DFT results

β-Ga2O3 (space group C2/m) doped with 1.6×10²¹ cm⁻³ I (2.78% substitution on the O sublattice), periodic array of neutral dopants, site beside 3 Ga (1 of them tetrahedral), at the undoped r2SCAN lattice, no spin-orbit coupling
functional: DFT (r2SCAN)
remark: not checked against measurements; forms that distort the whole host were lower; the valence band edge is ill-defined
calculated mean energy of the lowest impurity band in the gap (above the valence band edge): 0.38 eV
calculated bottom of the lowest impurity band in the gap (above the valence band edge): 0.13 eV
calculated top of the lowest impurity band in the gap (above the valence band edge): 0.63 eV
filling of the lowest impurity band in the gap: 100 %
share on I of the lowest impurity band in the gap: 34 %
share on I's neighbors of the lowest impurity band in the gap: 5 %

4H-SiC (space group P6₃mc) in which Te replaces 2.78% of the C atoms (1.3×10²¹ cm⁻³), periodic array of neutral dopants, site beside 4 Si (hexagonal), at the undoped r2SCAN lattice, site symmetry m, no spin-orbit coupling
functional: DFT (r2SCAN)
remark: not checked against measurements; another form is close in energy, and other methods may prefer it; the valence band edge is ill-defined
calculated mean energy of the lowest impurity band in the gap (above the valence band edge): 0.11 eV
calculated bottom of the lowest impurity band in the gap (above the valence band edge): -0.25 eV
calculated top of the lowest impurity band in the gap (above the valence band edge): 0.50 eV
filling of the lowest impurity band in the gap: 100 %
share on Te of the lowest impurity band in the gap: 26 %
share on Te's neighbors of the lowest impurity band in the gap: 8 %

cubic SiC (3C, F-43m) with 6.25% of the carbon atoms replaced by tin (3.0×10²¹ cm⁻³), neutral dopants arranged periodically, fixed undoped r2SCAN cell, without spin-orbit interaction
functional: TASK on r2SCAN geometries
remark: not checked against measurements; the doped cell is a semimetal; the valence band edge is ill-defined
calculated mean energy of the lowest impurity band in the gap (above the valence band edge): 0.50 eV
calculated bottom of the lowest impurity band in the gap (above the valence band edge): 0.26 eV
calculated top of the lowest impurity band in the gap (above the valence band edge): 1.20 eV
filling of the lowest impurity band in the gap: 100 %
share on Sn of the lowest impurity band in the gap: 36 %
share on Sn's neighbors of the lowest impurity band in the gap: 22 %